Simulation summary

Zr7NbP16O56 (P-1, No. 2) was studied in PBE0, where its crystallographic density Dx equals 2.93 g/cm³ and its decomposition energy ΔEd (compound minus competing phases) equals 9 meV per atom.

Within r2SCAN meta-GGA, RuSe2 (Pnnm, No. 58) is found to have a shear modulus of 91 GPa and an elastic modulus of 225 GPa.